DFT results

1. Ni3Cu2Ga (Cmmm, orthorhombic), (100) surface plane, film 5.5 angstroms in thickness: HSEsol+SOC theoretical E_gap 0.00 eV
2. SrMg2Zn2 (I4/mmm), (100) surface, 6.6 Å film: r²SCAN+rVV10 theoretical E_gap 0.00 eV
3. TiTaO4 (P2/c, monoclinic): r²SCAN+SOC theoretical E_gap 0.00 eV
4. Cd2Hg4Se3S3 (P1, triclinic): B1WC theoretical E_gap 0.59 eV
5. Y3Se2 (R-3c, rhombohedral): hybrid DFT (HSE06) theoretical E_gap 0.00 eV
6. UBi2O6 (P-3m1, trigonal), (11-20) surface plane, film 5.8 angstroms in thickness: HSEsol theoretical E_gap 3.53 eV
7. PdNi7 (R-3m), (11-20) surface, 5.0 Å film: DFT (PBEsol) theoretical E_gap 0.00 eV
8. MoVTe4 (Cm, monoclinic), atomically thin sheet, 2-layer: HSE06+D3(BJ) theoretical E_gap 0.00 eV